Within PBEsol on r2SCAN geometries, an Ga atom occupying an Ru site in amorphous Ru$_{37}$Ta$_{37}$N$_{26}$ (mean across local environments, one per site) (remark: not checked against measurements; a learned potential made the glass; some hops end in hardly any well; some hops differ from the host atom's; only 1 site gave a value; sites were chosen for an easy hop of the host's atom) is found to have a vacancy-assisted diffusion activation energy measured from the Ru self-diffusion value (difference of migration barriers, less the binding to the vacancy) of -0.76 eV.

Within RPBE on r2SCAN geometries, Ag on Ru's site in amorphous Ru50Ti50 (mean over sites) (remark: the same calculation in r2SCAN missed its lab check; a learned potential made the glass; only 2 sites gave a value; sites were chosen for an easy hop of the host's atom) is found to have a vacancy-assisted diffusion activation energy measured from the Ru self-diffusion value (difference of migration barriers, less the binding to the vacancy) of -0.44 eV.